Calculated properties

[HSE06] IGZO in #10, hydrogen-oxygen pair (H(i)–O(i)), cations ordered, energetically most favourable configuration at each charge (remark: it may have changed its form; not checked against measurements): transition level above the valence band top at -2% biaxial strain in the (001) plane (+1/-1) = 2.235 eV
[HSE06] w-aluminum nitride, carbon-oxygen pair (C(N)–O(N)), lowest-energy configuration for each charge state (remark: its two charges lie on unlike sites or axes; it may have changed its form; not checked against measurements): transition level above the valence band top at -2% biaxial strain in the (001) plane (+1/0) = 1.309 eV
[HSE06] wurtzite gallium nitride in #186, tantalum interstitial defect, lowest-energy configuration for each charge state (remark: the same atoms are lower as another defect; it may have changed its form; not checked against measurements): transition level above the valence band top at -2% biaxial strain in the (001) plane (+3/+2) = 1.923 eV
[HSE06] HZO in #7, nitrogen interstitial defect, atomically ordered alloy, global-minimum geometry for each charge state q (remark: the same atoms are lower as another defect; it may have changed its form; not checked against measurements): transition level above the valence band top at -2% biaxial strain in the (001) plane (-1/-3) = 3.432 eV
[HSE06] hexagonal lanthanum oxide, copper on the lanthanum site, lowest-energy configuration for each charge state (remark: the supercell may bias an open shell's anisotropy; it may have changed its form; not checked against measurements): transition level above the valence band top at -2% biaxial strain in the (001) plane (0/-1) = 1.365 eV
[HSE06] α-quartz germanium dioxide in #152, fluorine-vacancy pair (F(O)–Vac(Ge)), lowest-energy configuration for each charge state (remark: the supercell may bias an open shell's anisotropy; its two charges lie on unlike sites or axes; it may have changed its form; not checked against measurements): transition level above the valence band top at -2% biaxial strain in the (001) plane (0/-1) = 2.961 eV
[HSE06] disilicon dinitride oxide in #36, nitrogen vacancy defect, lowest-energy configuration for each charge state (remark: the same atoms are lower as another defect; the supercell may bias an open shell's anisotropy; it may have changed its form; not checked against measurements): transition level above the valence band top at -2% biaxial strain in the (001) plane (0/-1) = 4.274 eV
[HSE06] 4H-silicon carbide, hydrogen-oxygen pair (H(i)–O(i)), lowest-energy configuration for each charge state (remark: it may have changed its form; not checked against measurements): transition level above the valence band top at -2% biaxial strain in the (001) plane (+1/-1) = 2.376 eV
[HSE06] anatase titanium dioxide in #141, iron on the titanium site, lowest-energy configuration for each charge state (remark: the supercell may bias an open shell's anisotropy; not checked against measurements): transition level above the valence band top at -2% biaxial strain in the (001) plane (-1/-2) = 3.926 eV, transition level above the valence band top at -1% strain under uniaxial stress along [100] (-1/-2) = 3.737 eV
[HSE06] monoclinic HfO2 in P21/c, Mn on Hf's site, in its lowest form at each charge (remark: the supercell may bias an open shell's anisotropy; it may have changed its form; not checked against measurements): transition level above the valence band top at -2% biaxial strain in the (001) plane (0/-1) = 2.234 eV
[HSE06] monoclinic zirconia, nitrogen-hydrogen pair (N(O)–H(i)), lowest-energy configuration for each charge state (remark: the pair may not be bound; its two charges lie on unlike sites or axes; it may have changed its form; not checked against measurements): transition level above the valence band top at -2% biaxial strain in the (001) plane (0/-2) = 4.611 eV
[HSE06] c-silicon, rhenium interstitial defect, lowest-energy configuration for each charge state (remark: a charge isn't stable at this strain): transition level above the valence band top at -2% biaxial strain in the (001) plane (0/-1) = 0.949 eV, transition level above the valence band top at +2% biaxial strain in the (001) plane (0/-1) = 0.924 eV
[HSE06] beta-gallium oxide, carbon-magnesium pair (C(O)–Mg(Ga)), lowest-energy configuration for each charge state (remark: the pair may not be bound; the supercell may bias an open shell's anisotropy; its two charges lie on unlike sites or axes; a charge isn't stable at this strain; not checked against measurements): transition level above the valence band top at -2% biaxial strain in the (001) plane (-1/-2) = 3.615 eV